- Si3N2H3Cl7 (space group Cm): HSE theoretical band-gap energy 6.97 eV
- EuMg3SiN4 (space group I4_1/a): r²SCAN theoretical band-gap energy 0.49 eV
- SrBiO2Br (space group Cmcm): HSE theoretical band-gap energy 4.21 eV
- MgThF6 (space group Fm-3m): HSE theoretical band-gap energy 9.15 eV